Computed values

- MgHg2Se2S [Cmc21], interstitial K: r2SCAN+rVV10 (remark: may include the filling of a band) voltage for one added K atom 0.38 V
- ZrO<sub>2</sub> [Pca2<sub>1</sub>], point defect K<sub>i</sub>: DFT-r2SCAN voltage for one added K atom -4.32 V, volume that one added K atom takes up 55.7 Å³, change of the cell's net moment with one K atom added 1 μB